Simulation summary

## SiO2 on Si(110), Si atom (bonded to 1 H at 1.48 Å, 1 O at 1.77 Å and 2 Si at 2.29 to 2.30 Å; bonded to the added H; 1.0 Å into the Si from the interface) at interstitial H (charge +1; 0.1 Å into the amorphous SiO2 from the interface) in a stack
PBEsol ΔSCF on HSE06 geometries results
remark: atoms' shifts narrowly missed their lab check; one small model of the interface; the frozen core made Si's shifts 12% too large in test molecules
Si 2p CLS vs. the average BE inside defect-free Si: 1.39 eV
initial-state contribution to the Si 2p core-level shift relative to the mean line position inside the defect-free Si: 0.93 eV
final-state shift ΔEFS(Si 2p) from the mean line inside defect-free Si: 0.46 eV